First-principles data

Q: What does PBEsol give for CrV2Nb3 (Cmmm) (+2.4% equibiaxial strain in (001))?
A: The volume is 15 Å³/atom.

Q: What does rev-vdW-DF2 give for ZnHfSc2 (P4/mmm)?
A: The formation energy is -0.2 eV/atom.

Q: What does HSE06 give for PdPt3 (I4/mmm) (+3% biaxial strain in (001), no Poisson relaxation) (remark: without LO-TO splitting)?
A: The highest zone-center phonon frequency is 176 cm-1.

Task: estimate the r²SCAN result for A15 niobium-germanium (+0.75% uniaxial strain parallel to [110]).
Answer: density of states within about 0.2 eV of the Fermi level 1.274 states/eV per atom and uniaxial stress, positive in tension 0.854 GPa